DFT results

gadolinium oxide (GdO2) (C2/m, monoclinic), (0 1 0) surface plane, 3.9 Å slab; SevenNet-l3i5 (machine-learned potential); E_surf 0.96 J m-2
intermetallic SrLa2 (P-3m1, trigonal), (10-10) surface plane, 6.6 Å slab; r2SCAN+SOC (remark: doubtful: it includes the strain energy of another functional's geometry); E_surf 0.66 J m-2
AuAg8 (I4/mmm), (100) surface, 8.6 Å film; EAM (force field); E_surf 1.05 J m-2
hafnium platinum silicide (HfPtSi2) (Pmn2_1, orthorhombic), (0 1 0) surface plane, 5.7 Å slab; r2SCAN+rVV10 (remark: doubtful: it includes the strain energy of another functional's geometry); E_surf 1.74 J m-2
intermetallic LiYbPb (P-6m2, hexagonal), (11-20) surface plane, 9.7 Å slab; HSE06 (remark: doubtful: it includes the strain energy of another functional's geometry); E_surf 0.78 J m-2
niobium molybdenum silicide (NbMoSi) (P-62m, hexagonal), (10-10) surface plane, 6.0 Å slab; r2SCAN+SOC; E_surf 2.84 J m-2
intermetallic YCuBi2 (P4/nmm, tetragonal), (1 0 0) surface plane, 9.0 Å slab; PBEsol; E_surf 0.80 J m-2
niobium silicide (NbSi) (P2_13, cubic), (0 0 1) surface plane, 10.0 Å slab; r2SCAN+rVV10; E_surf 2.25 J m-2
cesium vanadium chloride (CsVCl6) (F-43m, cubic), (1 1 0) surface plane, 7.1 Å slab; r2SCAN+SOC (remark: doubtful: it includes the strain energy of another functional's geometry); E_surf 0.05 J m-2
Ag3Cu (P-6m2), (11-20) surface, 4.2 Å film; EAM (force field); E_surf 1.08 J m-2
praseodymium iridium germanide (PrIrGe) (Pnma, orthorhombic), (0 1 0) surface plane, 4.4 Å slab; PBEsol; E_surf 1.23 J m-2
Ru3B (Cmcm), (110) surface, 10.6 Å film; HSE06 (remark: doubtful: it includes the strain energy of another functional's geometry); E_surf 3.69 J m-2